Calculated properties

## rhombohedral Sr2P (R-3m)
r2SCAN+rVV10 results
worst-axis resistivity scaling figure of merit ρ_0 × λ: 127 ×10⁻¹⁶ Ω m²
transport spin polarisation: 11 %